First-principles data

SevenNet-l3i5 (machine-learned potential) gives tetragonal Zr$_2$BaSrO$_6$ (P4/mmm) an E$_{form}$ of -3.21 eV atom⁻¹.
r2SCAN meta-GGA predicts that tetragonal Zn$_4$PbTe$_5$ (I$\bar{4}$m2) has an E$_{form}$ of -0.47 eV atom⁻¹.
DFT (PBEsol) predicts that trigonal Nb$_6$C$_5$P (P$\bar{3}$1m) has an E$_{form}$ of -0.49 eV atom⁻¹.
mBEEF predicts that orthorhombic MgAsP (Pna2$_1$) (remark: doubtful: it includes the strain energy of another functional's geometry) has an E$_{form}$ of -0.44 eV atom⁻¹.
DFT-LDA predicts that hexagonal AlAgZr (P$\bar{6}$2m) (remark: doubtful: it includes the strain energy of another functional's geometry) has an E$_{form}$ of -0.31 eV atom⁻¹.
DFT-LDA gives Cu2HgGeSe2Te2 (C2) (remark: doubtful: it includes the strain energy of another functional's geometry) an E$_{form}$ of -0.05 eV atom⁻¹.
rSCAN predicts that cubic hafnium dodecaboride (HfB$_{12}$) (Fm$\bar{3}$m) (remark: doubtful: it includes the strain energy of another functional's geometry) has an E$_{form}$ of -0.21 eV atom⁻¹.
PET-OMat-S (machine-learned potential) gives SiSbTe3 (Cm) (Cm order with 63% unlike pairs) (remark: doubtful: it includes the strain energy of another functional's geometry) an E$_{form}$ of -0.01 eV atom⁻¹.